Computed values

Compound & Symmetry & System & Theory & Median speed (heat carriers along the worst direction) [km/s] & Median lifetime (heat carriers along the worst direction) [ps] \\
\hline
AgFe(SeO4)2 & C2/m, #12 & at T = 300 K & r2SCAN+U & 0.97 & 1.0 \\